Simulation summary

Calculations on a Zn atom (bonded to 4 O; 3.93 Å from the defect) (the higher in shift of 2 such) at an O vacancy holding one H (charge +1; as H on metal; the missing O was bonded to 1 In, 1 Ga and 2 Zn; nearest metals Zn at 1.6 Å, In at 2.2 Å, Zn at 2.6 Å, Ga at 3.1 Å and In at 3.4 Å) in a-InGaZnO₄ (cooling rate 270 K/ps) with r2SCAN (remark: not checked against measurements; a learned potential made the glass; includes a lasting rearrangement of the glass; without the cell's charged background, about 0.2 eV higher per unit of positive charge; with the core hole its sign may differ) yield an initial-state chemical shift of the Zn 1s binding energy from its mean in the defect-free film of -0.02 eV and an initial-state zinc 1s core-electron binding energy minus that of the same atom without the defect of -0.18 eV.